Simulation summary

Task: estimate the the relaxation of a second structure type (r2SCAN) result for B1 AgBr.
Answer: DFT-calculated energy gap of the sphalerite-type polymorph 1.53 eV

Task: estimate the the relaxation of a second structure type (r2SCAN) result for rock salt RbF (Fm-3m, cubic).
Answer: DFT-calculated energy gap of the sphalerite-type polymorph 5.35 eV